Relaxed structures from a DFT study of Zn on Al's site at the As core of the 30° Shockley partial in AlAs (F-43m)

They can include metastable forms and reference structures, such as a clean host or a free molecule. Learned potentials proposed many of the starting structures, and made any amorphous part.

The defect in the dipole's cell (Al287As288Zn, charge -3), relaxed in r2SCAN:
576
Lattice="21.4726 -19.6914 0.9582 20.3661 19.6914 -0.876 0 0 16.0645" pbc="T T T"
As 12.51 9.413 -0.378
Al 14.845 10.224 -0.255
Al 28.775 10.251 -0.308
As 17.215 6.135 -0.21
As 24.189 6.135 -0.176
Al 19.535 6.948 -0.175
Al 26.5 6.955 -0.229
As 19.515 9.408 -0.185
As 26.469 9.407 -0.23
Al 21.835 10.228 -0.178
As 14.873 12.691 -0.227
Al 24.159 13.511 -0.164
Al 24.256 3.679 -0.121
As 21.84 12.685 -0.138
Al 17.206 13.507 -0.15
As 17.265 15.967 -0.058
As 24.182 15.965 -0.078
Al 15.205 0.386 0.021
Al 19.599 16.804 -0.032
As 12.984 -0.482 0.078
Al 26.904 -2.863 0.221
Al 13.024 -2.907 0.268
As 29.34 -6.953 0.384
As 31.689 -3.597 0.371
Al 10.754 -6.293 0.451
Al 31.669 -6.085 0.474
As 10.786 -3.896 0.462
As 8.407 -7.007 0.605
Al 6.127 -2.878 0.75
Al 34.044 -2.819 0.829
As 6.177 -0.424 1.004
Al 3.936 0.425 1.01
As 41.239 -0.424 1.073
Al 38.954 0.412 1.134
As 34.205 -0.374 1.228
As 4.237 2.879 1.232
Al 6.622 3.637 1.325
As 6.66 6.118 1.399
Al 34.542 3.752 1.479
As 34.584 6.2 1.514
As 32.233 3.023 1.637
Al 9.005 6.921 1.558
Al 11.344 10.259 1.607
As 11.439 2.792 1.658
As 13.704 6.126 1.702
Al 29.954 7.013 1.659
As 29.942 9.452 1.679
As 9.612 -0.637 1.813
Al 13.754 3.653 1.769
Al 27.721 3.686 1.829
As 20.711 6.136 1.84
As 27.663 6.144 1.772
Al 16.03 6.944 1.784
Al 23.026 6.953 1.832
As 16.02 9.409 1.765
As 22.998 9.409 1.825
Al 18.347 10.225 1.821
Al 25.314 10.231 1.787
As 25.31 12.682 1.825
As 30.076 -0.428 1.92
As 18.465 2.862 1.879
As 25.419 2.86 1.893
Al 20.774 3.678 1.896
As 18.362 12.686 1.86
Al 20.686 13.51 1.88
As 23.257 -0.422 2.036
Al 11.824 0.357 2.018
Al 18.636 0.407 2.032
Al 25.558 0.403 2.003
As 20.728 15.968 1.968
Al 23.051 16.807 1.95
As 16.363 -0.422 2.054
As 18.749 -16.816 2.214
Al 21.07 -15.987 2.181
Al 21.138 -6.149 2.247
As 21.081 -3.692 2.174
Al 16.45 -2.877 2.188
Al 23.395 -2.877 2.179
As 21.142 -13.525 2.252
Al 16.528 -12.688 2.308
Al 23.471 -12.711 2.265
As 16.532 -10.235 2.329
As 23.491 -10.247 2.286
Al 18.845 -9.42 2.284
Al 25.824 -9.442 2.337
As 18.824 -6.964 2.261
As 25.812 -6.977 2.299
Al 14.197 -6.178 2.331
As 14.171 -3.735 2.274
As 28.095 -3.69 2.271
Al 30.417 -2.831 2.307
Al 32.208 0.671 2.305
Al 11.908 -9.475 2.446
Al 28.139 -6.151 2.368
Al 9.604 -3.027 2.422
As 30.494 -10.282 2.471
As 11.909 -7.049 2.454
As 32.836 -6.948 2.513
Al 7.257 -6.181 2.632
Al 35.18 -6.161 2.729
As 7.268 -3.742 2.711
As 35.234 -3.699 2.819
Al 37.588 -2.887 2.917
As 2.773 -0.422 2.983
Al 7.58 0.304 2.984
Al 0.508 0.421 3.037
As 37.803 -0.431 3.124
Al 35.506 0.373 3.221
As 7.837 2.775 3.32
As 35.658 2.856 3.449
Al 33.433 7.004 3.545
Al 10.208 3.561 3.618
As 10.184 6.063 3.588
As 12.512 9.412 3.638
Al 31.141 3.83 3.678
As 31.102 6.261 3.666
Al 12.508 6.928 3.688
Al 28.783 10.258 3.704
As 14.961 2.854 3.817
As 28.886 2.862 3.826
As 17.217 6.136 3.807
As 24.193 6.138 3.839
Al 19.538 6.949 3.842
Al 26.503 6.966 3.785
As 19.518 9.409 3.83
As 26.474 9.418 3.785
Al 14.845 10.229 3.762
Al 21.839 10.23 3.838
As 14.866 12.698 3.792
Al 24.166 13.518 3.847
As 21.948 2.859 3.916
Al 17.276 3.673 3.871
Al 24.253 3.681 3.893
As 21.846 12.688 3.875
Al 17.201 13.509 3.871
As 24.203 15.97 3.924
As 26.688 -0.421 4.045
Al 15.16 0.396 4.025
Al 22.091 0.402 4.034
Al 28.99 0.384 3.965
As 17.252 15.97 3.968
Al 19.587 16.804 3.991
As 12.89 -0.443 4.095
As 19.798 -0.417 4.054
As 22.212 -16.809 4.183
Al 17.595 -15.994 4.237
Al 24.557 -15.99 4.202
As 17.611 -3.695 4.206
As 24.575 -3.699 4.211
Al 19.911 -2.873 4.175
Al 26.895 -2.869 4.246
As 17.667 -13.529 4.303
As 24.627 -13.525 4.276
Al 19.985 -12.707 4.268
As 20.002 -10.245 4.291
Al 22.324 -9.429 4.29
As 15.357 -6.976 4.339
As 22.307 -6.969 4.265
Al 24.631 -6.158 4.292
Al 17.661 -6.148 4.273
Al 12.988 -2.898 4.257
Al 26.975 -12.739 4.355
As 26.999 -10.262 4.357
As 13.069 -10.249 4.447
Al 15.376 -9.424 4.352
As 29.343 -6.952 4.4
As 10.725 -3.787 4.444
As 31.702 -3.59 4.383
Al 29.333 -9.435 4.456
Al 10.738 -6.213 4.453
Al 31.672 -6.083 4.488
As 8.412 -6.994 4.617
Al 6.153 -2.86 4.755
Al 34.079 -2.852 4.833
As 6.239 -0.411 4.937
Al 32.276 0.671 4.894
Al 3.978 0.416 4.975
As 41.193 -0.422 5.114
Al 38.905 0.411 5.177
As 4.254 2.872 5.236
As 34.411 -0.443 5.265
Al 6.649 3.603 5.33
As 6.67 6.095 5.403
Al 34.564 3.758 5.481
As 34.593 6.204 5.535
Al 9.011 6.908 5.568
Al 11.344 10.257 5.623
As 9.45 -0.556 5.688
As 11.438 2.798 5.692
As 32.276 3.002 5.658
As 13.705 6.128 5.721
Al 29.951 7.031 5.691
As 29.939 9.469 5.703
Al 13.749 3.655 5.798
Al 27.713 3.694 5.819
As 27.66 6.153 5.786
Al 16.031 6.945 5.801
Al 23.027 6.954 5.848
As 16.022 9.411 5.779
As 23 9.411 5.841
Al 18.35 10.226 5.836
Al 25.315 10.236 5.803
As 25.313 12.688 5.839
As 18.464 2.863 5.901
As 25.413 2.863 5.906
Al 20.775 3.676 5.916
As 20.712 6.136 5.857
As 18.368 12.687 5.873
Al 20.693 13.512 5.892
As 30.272 -0.363 5.963
Al 18.611 0.406 6.041
Al 25.529 0.405 6.034
As 20.743 15.97 5.976
Al 23.069 16.81 5.953
As 16.322 -0.416 6.059
As 23.237 -0.424 6.064
Al 11.64 0.337 6.058
As 18.736 -16.817 6.232
Al 21.06 -15.988 6.199
As 21.079 -3.693 6.198
Al 16.428 -2.87 6.2
Al 23.391 -2.878 6.201
As 21.139 -13.525 6.27
Al 16.534 -12.685 6.327
Al 23.468 -12.707 6.283
As 23.493 -10.243 6.302
Al 18.847 -9.418 6.305
As 18.824 -6.963 6.285
As 25.821 -6.967 6.314
Al 14.183 -6.15 6.344
Al 21.137 -6.15 6.268
As 14.138 -3.701 6.281
As 28.121 -3.669 6.283
Al 30.448 -2.795 6.32
As 16.535 -10.233 6.353
Al 25.827 -9.435 6.35
Al 28.15 -6.136 6.382
Al 9.558 -2.853 6.429
As 30.496 -10.292 6.483
Al 11.898 -9.436 6.461
As 11.887 -6.999 6.46
As 32.834 -6.949 6.53
Al 7.258 -6.163 6.644
As 7.269 -3.728 6.725
Al 35.176 -6.161 6.756
As 35.222 -3.698 6.861
Al 37.575 -2.88 6.946
As 2.816 -0.418 6.969
Al 7.603 0.309 6.994
Al 0.543 0.418 7.036
As 37.755 -0.421 7.186
Al 35.459 0.434 7.31
As 7.828 2.786 7.354
As 35.659 2.893 7.477
Al 10.196 3.569 7.645
As 10.183 6.07 7.607
Al 33.427 7.013 7.559
Al 31.119 3.768 7.67
As 31.112 6.218 7.672
Al 12.508 6.931 7.707
As 12.514 9.416 7.654
Al 28.777 10.275 7.721
As 14.955 2.858 7.839
As 28.853 2.888 7.832
As 17.216 6.138 7.824
Al 26.501 6.964 7.803
As 19.518 9.411 7.847
As 26.474 9.419 7.801
Al 14.848 10.226 7.778
As 14.876 12.692 7.806
Al 29.025 0.438 7.915
As 21.948 2.858 7.937
Al 17.269 3.675 7.89
Al 24.255 3.682 7.912
As 24.191 6.139 7.857
Al 19.537 6.951 7.859
Al 21.839 10.233 7.854
As 21.847 12.69 7.892
Al 17.21 13.508 7.884
Al 24.167 13.521 7.861
As 24.203 15.975 7.941
As 26.727 -0.411 8.032
Al 15.121 0.397 8.042
As 17.272 15.968 7.976
Al 19.609 16.804 8.003
As 12.844 -0.423 8.099
As 19.768 -0.416 8.072
Al 22.068 0.401 8.056
As 22.221 -16.81 8.191
Al 24.566 -15.992 8.203
As 17.59 -3.688 8.222
As 24.585 -3.694 8.225
Al 19.894 -2.872 8.191
Al 17.604 -15.988 8.261
As 17.672 -13.525 8.322
As 24.631 -13.527 8.286
Al 19.989 -12.705 8.287
As 20.007 -10.244 8.308
Al 22.328 -9.428 8.308
As 22.314 -6.968 8.281
Al 24.637 -6.154 8.306
Al 17.648 -6.142 8.289
Al 12.954 -2.871 8.282
Al 26.906 -2.862 8.255
Al 26.98 -12.742 8.354
As 27 -10.264 8.366
Al 15.366 -9.414 8.366
As 15.34 -6.963 8.352
As 29.341 -6.955 8.414
As 10.681 -3.731 8.444
As 31.689 -3.599 8.403
As 13.053 -10.228 8.463
Al 29.333 -9.437 8.465
Al 10.721 -6.158 8.466
Al 31.669 -6.086 8.505
As 8.408 -6.979 8.631
Al 6.154 -2.859 8.767
Al 34.044 -2.821 8.863
As 6.245 -0.405 8.943
Al 3.986 0.42 8.984
As 41.252 -0.425 9.126
Al 38.964 0.41 9.178
As 4.249 2.878 9.248
As 34.205 -0.376 9.264
Al 6.633 3.64 9.335
As 6.665 6.123 9.416
Al 34.543 3.752 9.512
As 34.587 6.2 9.546
Al 9.009 6.925 9.581
Al 11.346 10.261 9.639
As 11.428 2.801 9.713
As 32.234 3.024 9.669
As 13.704 6.13 9.739
Al 29.956 7.028 9.691
As 29.939 9.471 9.709
Al 13.736 3.656 9.819
As 27.665 6.153 9.804
Al 16.029 6.946 9.82
As 16.023 9.412 9.798
Al 25.313 10.236 9.819
As 9.465 -0.539 9.886
As 18.454 2.861 9.919
As 25.421 2.863 9.925
Al 20.767 3.674 9.932
Al 27.722 3.692 9.861
As 20.708 6.134 9.874
Al 23.023 6.954 9.865
As 22.997 9.41 9.858
Al 18.35 10.229 9.853
As 18.37 12.691 9.892
As 25.308 12.686 9.855
Al 20.696 13.515 9.91
As 30.078 -0.429 9.951
Al 25.559 0.405 10.035
As 20.751 15.974 9.999
Al 23.081 16.813 9.975
As 16.279 -0.41 10.085
As 23.258 -0.422 10.066
Al 11.655 0.342 10.124
Al 18.578 0.403 10.06
As 18.754 -16.818 10.247
Al 21.075 -15.99 10.213
As 21.081 -3.692 10.206
Al 16.403 -2.863 10.218
Al 23.394 -2.877 10.212
As 21.146 -13.528 10.285
Al 16.529 -12.686 10.341
Al 23.474 -12.713 10.297
As 23.495 -10.249 10.318
Al 18.847 -9.419 10.317
As 18.824 -6.964 10.294
As 25.815 -6.977 10.329
Al 21.138 -6.149 10.279
As 14.109 -3.69 10.302
As 28.097 -3.691 10.302
Al 30.419 -2.831 10.339
Al 32.208 0.672 10.337
As 16.534 -10.233 10.361
Al 25.826 -9.442 10.363
Al 28.141 -6.152 10.398
Al 14.168 -6.135 10.361
As 30.496 -10.279 10.497
Al 11.885 -9.398 10.48
As 11.857 -6.948 10.49
As 32.839 -6.946 10.545
Al 9.546 -2.846 10.474
Al 7.252 -6.168 10.659
As 7.264 -3.736 10.737
Al 35.183 -6.16 10.762
As 35.238 -3.698 10.852
Al 37.594 -2.888 10.95
As 2.864 -0.414 11.011
Al 7.554 0.38 10.961
Al 0.572 0.414 11.072
As 37.807 -0.432 11.162
Al 35.51 0.372 11.255
As 7.808 2.834 11.36
As 35.662 2.854 11.479
As 10.177 6.085 11.618
Al 33.43 7.016 11.565
Al 10.192 3.587 11.663
Al 31.141 3.834 11.708
As 31.102 6.266 11.695
Al 12.505 6.933 11.724
As 12.514 9.418 11.671
Al 28.783 10.267 11.736
As 17.211 6.132 11.841
Al 26.503 6.969 11.816
As 26.475 9.423 11.816
Al 14.846 10.232 11.795
As 14.87 12.701 11.824
As 14.94 2.849 11.859
As 21.947 2.858 11.948
As 28.887 2.864 11.857
Al 17.255 3.667 11.909
Al 24.251 3.68 11.925
As 24.193 6.139 11.871
Al 19.532 6.947 11.875
As 19.517 9.409 11.863
Al 21.838 10.231 11.87
As 21.849 12.69 11.909
Al 17.206 13.512 11.902
Al 24.17 13.519 11.881
Al 28.991 0.385 11.995
As 17.262 15.973 12
As 24.213 15.977 11.966
Al 19.6 16.806 12.02
As 19.783 -0.418 12.066
As 26.69 -0.421 12.075
Al 15.055 0.383 12.08
Al 22.08 0.401 12.057
As 22.226 -16.813 12.212
Al 24.568 -15.996 12.221
As 17.595 -3.691 12.223
As 24.578 -3.701 12.241
Al 19.898 -2.872 12.199
As 12.769 -0.413 12.193
Al 17.6 -15.996 12.268
As 17.671 -13.531 12.333
As 24.634 -13.529 12.306
Al 19.989 -12.709 12.3
As 20.005 -10.247 12.322
Al 22.327 -9.431 12.322
As 22.31 -6.971 12.296
Al 24.634 -6.16 12.323
Al 17.653 -6.143 12.297
Al 26.896 -2.87 12.277
Al 12.941 -2.837 12.311
Al 26.978 -12.729 12.373
As 27 -10.254 12.384
Al 15.372 -9.414 12.374
As 15.347 -6.967 12.353
As 29.345 -6.95 12.431
As 31.702 -3.589 12.415
As 13.063 -10.233 12.454
Al 29.335 -9.433 12.484
Al 10.696 -6.107 12.517
Al 31.674 -6.081 12.52
As 10.639 -3.649 12.538
As 8.402 -6.982 12.65
Al 6.176 -2.886 12.787
Al 34.08 -2.851 12.864
Al 32.273 0.672 12.925
As 6.367 -0.428 12.975
Al 4.07 0.411 13.025
As 41.222 -0.421 13.138
Al 38.925 0.411 13.205
As 34.408 -0.442 13.296
As 4.257 2.875 13.269
Al 6.622 3.665 13.35
As 6.664 6.139 13.435
Al 34.565 3.758 13.507
As 34.593 6.204 13.551
Al 9.012 6.925 13.6
As 11.38 2.779 13.711
As 32.276 3.003 13.688
Al 29.95 7.027 13.721
As 29.938 9.466 13.732
Al 11.345 10.262 13.655
Al 13.689 3.633 13.824
Al 27.712 3.692 13.849
As 13.695 6.116 13.755
As 27.659 6.151 13.816
Al 16.02 6.939 13.834
As 16.019 9.407 13.811
Al 25.309 10.225 13.837
As 18.462 2.859 13.93
As 25.412 2.861 13.936
Al 20.772 3.674 13.947
As 20.709 6.133 13.888
Al 23.024 6.95 13.88
As 22.994 9.405 13.874
Al 18.347 10.224 13.868
As 18.368 12.686 13.905
As 25.298 12.674 13.878
Al 20.694 13.512 13.925
As 30.271 -0.363 13.995
As 20.746 15.971 14.011
Al 23.073 16.812 13.992
As 16.329 -0.42 14.066
As 23.235 -0.426 14.085
Al 18.612 0.402 14.059
Al 25.527 0.403 14.061
Al 21.07 -15.991 14.229
As 21.077 -3.694 14.22
Al 16.425 -2.872 14.225
Al 23.389 -2.88 14.227
As 18.745 -16.817 14.263
As 21.143 -13.527 14.301
Al 23.473 -12.71 14.313
As 23.496 -10.245 14.334
Al 18.847 -9.419 14.331
As 18.823 -6.964 14.307
As 25.822 -6.969 14.346
Al 21.136 -6.15 14.294
As 14.137 -3.711 14.292
As 28.121 -3.669 14.315
Zn 11.641 0.371 14.258
Al 16.534 -12.685 14.352
As 16.535 -10.233 14.373
Al 25.829 -9.437 14.383
Al 14.184 -6.155 14.367
Al 28.151 -6.137 14.414
Al 30.448 -2.794 14.351
As 30.496 -10.279 14.517
Al 11.898 -9.445 14.473
As 11.887 -7.01 14.461
As 32.835 -6.945 14.563
Al 7.244 -6.198 14.685
Al 9.543 -2.963 14.676
Al 35.178 -6.159 14.787
As 7.236 -3.765 14.783
As 35.223 -3.696 14.891
Al 37.576 -2.879 14.974
As 2.856 -0.414 15.003
Al 0.568 0.416 15.063
Al 7.368 0.386 15.106
As 37.754 -0.419 15.206
As 9.555 -0.593 15.337
Al 35.458 0.437 15.336
As 7.776 2.835 15.376
As 35.658 2.896 15.506
Al 10.181 3.574 15.645
As 10.169 6.076 15.646
Al 33.431 6.997 15.58
Al 31.118 3.764 15.7
As 31.111 6.212 15.701
Al 12.5 6.928 15.735
Al 29.022 0.435 15.947
As 14.954 2.844 15.856
As 28.851 2.885 15.863
Al 17.264 3.672 15.916
As 21.95 2.857 15.966
As 19.782 -0.418 16.089
As 26.723 -0.412 16.063
Al 22.077 0.399 16.082
As 22.223 -16.812 16.227
Al 24.566 -15.995 16.241
As 17.601 -3.695 16.24
Al 19.902 -2.873 16.216
Al 17.605 -15.986 16.29
As 24.632 -13.529 16.321
Al 19.988 -12.704 16.316
As 20.005 -10.243 16.337
Al 22.327 -9.428 16.338
As 22.311 -6.967 16.311
Al 24.636 -6.155 16.338
Al 17.655 -6.148 16.314
As 24.583 -3.695 16.255
As 17.67 -13.523 16.351
Al 26.977 -12.735 16.399
As 26.999 -10.259 16.405
Al 15.37 -9.426 16.391
As 15.349 -6.977 16.371
As 13.06 -10.25 16.472
Al 29.332 -9.435 16.502
